Calculated properties

| Formula | Case | Functional | Remark | Result |
|---|---|---|---|---|
| gaseous Si(OH) | name: hydroxosilicon | G0W0@ωB97X-D3(BJ)//ωB97X-D3(BJ) | not checked against measurements | negative of the energy of occupied level 7 relative to vacuum, counted from the highest, degenerate levels grouped 19.0 eV; negative of the energy of occupied level 8 relative to vacuum, counted from the highest, degenerate levels grouped 31.9 eV |
| gaseous Mo(CO)2(NH3) | name: amminedicarbonylmolybdenum | G0W0@ωB97X-D3(BJ)//ωB97X-D3(BJ) | not checked against measurements; a ground state's spin is unsure | negative of the energy of occupied level 7 relative to vacuum, counted from the highest, degenerate levels grouped 13.6 eV; negative of the energy of occupied level 8 relative to vacuum, counted from the highest, degenerate levels grouped 16.6 eV; negative of the energy of occupied level 9 relative to vacuum, counted from the highest, degenerate levels grouped 18.2 eV; negative of the energy of occupied level 10 relative to vacuum, counted from the highest, degenerate levels grouped 29.3 eV; negative of the energy of occupied level 11 relative to vacuum, counted from the highest, degenerate levels grouped 31.8 eV |
| gaseous Nb(NtBu)(OH)2 | name: (tert-butylimido)dihydroxoniobium | G0W0@ωB97X-D3(BJ)//ωB97X-D3(BJ) | not checked against measurements | negative of the energy of occupied level 7 relative to vacuum, counted from the highest, degenerate levels grouped 12.1 eV; negative of the energy of occupied level 8 relative to vacuum, counted from the highest, degenerate levels grouped 12.2 eV; negative of the energy of occupied level 9 relative to vacuum, counted from the highest, degenerate levels grouped 12.9 eV; negative of the energy of occupied level 10 relative to vacuum, counted from the highest, degenerate levels grouped 13.1 eV; negative of the energy of occupied level 11 relative to vacuum, counted from the highest, degenerate levels grouped 13.8 eV; negative of the energy of occupied level 12 relative to vacuum, counted from the highest, degenerate levels grouped 15.1 eV |
| gaseous TiHCl2 | name: dichlorohydridotitanium | G0W0@ωB97X-D3(BJ)//ωB97X-D3(BJ) | not checked against measurements | negative of the energy of occupied level 7 relative to vacuum, counted from the highest, degenerate levels grouped 13.1 eV; negative of the energy of occupied level 8 relative to vacuum, counted from the highest, degenerate levels grouped 13.7 eV; negative of the energy of occupied level 9 relative to vacuum, counted from the highest, degenerate levels grouped 13.8 eV; negative of the energy of occupied level 10 relative to vacuum, counted from the highest, degenerate levels grouped 24.7 eV |
| gaseous BiPh2 | name: diphenylbismuth | G0W0@ωB97X-D3(BJ)//ωB97X-D3(BJ) | not checked against measurements | negative of the energy of occupied level 7 relative to vacuum, counted from the highest, degenerate levels grouped 12.1 eV; negative of the energy of occupied level 8 relative to vacuum, counted from the highest, degenerate levels grouped 12.5 eV; negative of the energy of occupied level 9 relative to vacuum, counted from the highest, degenerate levels grouped 12.7 eV; negative of the energy of occupied level 10 relative to vacuum, counted from the highest, degenerate levels grouped 12.8 eV; negative of the energy of occupied level 11 relative to vacuum, counted from the highest, degenerate levels grouped 13.3 eV; negative of the energy of occupied level 12 relative to vacuum, counted from the highest, degenerate levels grouped 14.3 eV |
| gaseous SiH3(hmds) | name: (bis(trimethylsilyl)amino)silane | G0W0@ωB97X-D3(BJ)//ωB97X-D3(BJ) | - | negative of the energy of occupied level 7 relative to vacuum, counted from the highest, degenerate levels grouped 12.7 eV; negative of the energy of occupied level 8 relative to vacuum, counted from the highest, degenerate levels grouped 13.5 eV; negative of the energy of occupied level 9 relative to vacuum, counted from the highest, degenerate levels grouped 13.8 eV; negative of the energy of occupied level 10 relative to vacuum, counted from the highest, degenerate levels grouped 14.3 eV; negative of the energy of occupied level 11 relative to vacuum, counted from the highest, degenerate levels grouped 14.7 eV; negative of the energy of occupied level 12 relative to vacuum, counted from the highest, degenerate levels grouped 15.0 eV |
| gaseous Ti(allyl)Cl3 | name: (allyl)trichlorotitanium | G0W0@ωB97X-D3(BJ)//ωB97X-D3(BJ) | not checked against measurements | negative of the energy of occupied level 7 relative to vacuum, counted from the highest, degenerate levels grouped 12.8 eV; negative of the energy of occupied level 8 relative to vacuum, counted from the highest, degenerate levels grouped 13.6 eV; negative of the energy of occupied level 9 relative to vacuum, counted from the highest, degenerate levels grouped 14.5 eV; negative of the energy of occupied level 10 relative to vacuum, counted from the highest, degenerate levels grouped 16.0 eV; negative of the energy of occupied level 11 relative to vacuum, counted from the highest, degenerate levels grouped 17.5 eV; negative of the energy of occupied level 12 relative to vacuum, counted from the highest, degenerate levels grouped 19.8 eV |
| gaseous IrH2Cl2 | name: dichlorodihydridoiridium | G0W0@ωB97X-D3(BJ)//ωB97X-D3(BJ) | not checked against measurements | negative of the energy of occupied level 7 relative to vacuum, counted from the highest, degenerate levels grouped 12.0 eV; negative of the energy of occupied level 8 relative to vacuum, counted from the highest, degenerate levels grouped 12.0 eV; negative of the energy of occupied level 9 relative to vacuum, counted from the highest, degenerate levels grouped 12.2 eV; negative of the energy of occupied level 10 relative to vacuum, counted from the highest, degenerate levels grouped 12.4 eV; negative of the energy of occupied level 11 relative to vacuum, counted from the highest, degenerate levels grouped 13.4 eV; negative of the energy of occupied level 12 relative to vacuum, counted from the highest, degenerate levels grouped 13.7 eV |
| gaseous SeI | name: selenium monoiodide | G0W0@ωB97X-D3(BJ)//ωB97X-D3(BJ) | not checked against measurements | negative of the energy of occupied level 7 relative to vacuum, counted from the highest, degenerate levels grouped 12.4 eV; negative of the energy of occupied level 8 relative to vacuum, counted from the highest, degenerate levels grouped 12.7 eV; negative of the energy of occupied level 9 relative to vacuum, counted from the highest, degenerate levels grouped 19.6 eV; negative of the energy of occupied level 10 relative to vacuum, counted from the highest, degenerate levels grouped 20.4 eV; negative of the energy of occupied level 11 relative to vacuum, counted from the highest, degenerate levels grouped 23.1 eV; negative of the energy of occupied level 12 relative to vacuum, counted from the highest, degenerate levels grouped 23.6 eV |
| gaseous SiH2(OH) | name: dihydrido(hydroxo)silicon | G0W0@ωB97X-D3(BJ)//ωB97X-D3(BJ) | not checked against measurements | negative of the energy of occupied level 7 relative to vacuum, counted from the highest, degenerate levels grouped 14.2 eV; negative of the energy of occupied level 8 relative to vacuum, counted from the highest, degenerate levels grouped 15.9 eV; negative of the energy of occupied level 9 relative to vacuum, counted from the highest, degenerate levels grouped 16.4 eV; negative of the energy of occupied level 10 relative to vacuum, counted from the highest, degenerate levels grouped 19.1 eV; negative of the energy of occupied level 11 relative to vacuum, counted from the highest, degenerate levels grouped 19.3 eV; negative of the energy of occupied level 12 relative to vacuum, counted from the highest, degenerate levels grouped 31.7 eV |
| gaseous GaMe(OAc) | name: (acetato)(methyl)gallium | G0W0@ωB97X-D3(BJ)//ωB97X-D3(BJ) | not checked against measurements | negative of the energy of occupied level 7 relative to vacuum, counted from the highest, degenerate levels grouped 14.0 eV; negative of the energy of occupied level 8 relative to vacuum, counted from the highest, degenerate levels grouped 14.1 eV; negative of the energy of occupied level 9 relative to vacuum, counted from the highest, degenerate levels grouped 14.2 eV; negative of the energy of occupied level 10 relative to vacuum, counted from the highest, degenerate levels grouped 14.7 eV; negative of the energy of occupied level 11 relative to vacuum, counted from the highest, degenerate levels grouped 16.2 eV; negative of the energy of occupied level 12 relative to vacuum, counted from the highest, degenerate levels grouped 16.5 eV |
| gaseous C4F10 | name: decafluorobutane | G0W0@ωB97X-D3(BJ)//ωB97X-D3(BJ) | - | negative of the energy of occupied level 7 relative to vacuum, counted from the highest, degenerate levels grouped 17.6 eV; negative of the energy of occupied level 8 relative to vacuum, counted from the highest, degenerate levels grouped 17.9 eV; negative of the energy of occupied level 9 relative to vacuum, counted from the highest, degenerate levels grouped 18.3 eV; negative of the energy of occupied level 10 relative to vacuum, counted from the highest, degenerate levels grouped 20.0 eV |
| gaseous C2H3F | name: fluoroethylene | G0W0@ωB97X-D3(BJ)//ωB97X-D3(BJ) | not checked against measurements | negative of the energy of occupied level 7 relative to vacuum, counted from the highest, degenerate levels grouped 20.7 eV; negative of the energy of occupied level 8 relative to vacuum, counted from the highest, degenerate levels grouped 25.1 eV; negative of the energy of occupied level 9 relative to vacuum, counted from the highest, degenerate levels grouped 38.2 eV |
| gaseous LuMe3 | name: trimethyllutetium | G0W0@ωB97X-D3(BJ)//ωB97X-D3(BJ) | not checked against measurements | negative of the energy of occupied level 7 relative to vacuum, counted from the highest, degenerate levels grouped 15.6 eV; negative of the energy of occupied level 8 relative to vacuum, counted from the highest, degenerate levels grouped 20.9 eV; negative of the energy of occupied level 9 relative to vacuum, counted from the highest, degenerate levels grouped 35.6 eV |
| gaseous HfCl2(OEt) | name: dichloro(ethoxo)hafnium | G0W0@ωB97X-D3(BJ)//ωB97X-D3(BJ) | not checked against measurements | negative of the energy of occupied level 7 relative to vacuum, counted from the highest, degenerate levels grouped 12.7 eV; negative of the energy of occupied level 8 relative to vacuum, counted from the highest, degenerate levels grouped 13.2 eV; negative of the energy of occupied level 9 relative to vacuum, counted from the highest, degenerate levels grouped 13.9 eV; negative of the energy of occupied level 10 relative to vacuum, counted from the highest, degenerate levels grouped 14.2 eV; negative of the energy of occupied level 11 relative to vacuum, counted from the highest, degenerate levels grouped 15.1 eV; negative of the energy of occupied level 12 relative to vacuum, counted from the highest, degenerate levels grouped 16.6 eV |
| gaseous Hf(EtCp)(NMe2)3 | name: tris(dimethylamido)(ethylcyclopentadienyl)hafnium | G0W0@ωB97X-D3(BJ)//ωB97X-D3(BJ) | not checked against measurements | negative of the energy of occupied level 7 relative to vacuum, counted from the highest, degenerate levels grouped 12.1 eV; negative of the energy of occupied level 8 relative to vacuum, counted from the highest, degenerate levels grouped 12.6 eV; negative of the energy of occupied level 9 relative to vacuum, counted from the highest, degenerate levels grouped 13.3 eV; negative of the energy of occupied level 10 relative to vacuum, counted from the highest, degenerate levels grouped 13.5 eV; negative of the energy of occupied level 11 relative to vacuum, counted from the highest, degenerate levels grouped 13.6 eV; negative of the energy of occupied level 12 relative to vacuum, counted from the highest, degenerate levels grouped 14.4 eV |